* MgPt4PdSb (space group P4/mmm), +1.5% biaxial strain in the (001) plane: HSE near-Fermi-level density of states (DOS, window half-width ≈ 0.2 eV) 0.274 states/eV per atom
* V2Fe3Ni4 (space group C2/m, no. 12): vdW-DF-cx (remark: doubtful) near-Fermi-level density of states (DOS, window half-width ≈ 0.2 eV) 1.020 states/eV per atom, spin polarization near the Fermi level -28.52 %, highest spin magnetic moment among all atomic sites 1.960 μ_B